DFT results

1. wurtzite-stannite Cu2MnSiS4: HSE06 hybrid DFT E_f -0.77 eV atom⁻¹
2. TlKRb2I4 (No. 10): SevenNet-0+D3(BJ) (machine-learned potential) E_f -1.56 eV atom⁻¹